We ran r2SCAN with semicore states on an O atom (bonded to 1 Ga and 2 Zn at 1.83 to 1.99 Å) in underdense amorphous InGaZnO₄ of density 4.75 g/cm³ (defect-free, quenched sample 8) (remark: such values missed their lab check; a learned potential made the glass; the sign means little, as η is near 1) and found that its quadrupole coupling C_Q of ¹⁷O is 5.00 MHz.